First-principles data

compound & symmetry & case & functional & electron density-of-states effective mass (HSE06) [m0] \\
\hline
In3GaN4 & Pmn21 & carriers: electrons & HSE06 with spin-orbit coupling where it matters, at 300 K & 0.10 \\
ordered Hg0.25Cd0.5Zn0.25S & Pmn2_1, orthorhombic & carriers: electrons & HSE06 with spin-orbit coupling where it matters, at 300 K & 0.16 \\